hydrogen interstitial (H_i) in a-In-W-Zn-O with In:W:Zn = 3:1:2, 155-atom supercell, sample 6 by HSE06 (relaxed in HSE06) (remark: a learned potential made the glass; not checked against measurements; the RPA puts such levels lower in energy; corrected for the glass's own relaxation) -> (+1/-1) CTL below the CBM (minimum-energy site for each charge, hydridic H only at -1) -0.12 eV, depth of the thermodynamic transition level ε(+1/-1) below the CBM, using the most stable site for each charge 0.33 eV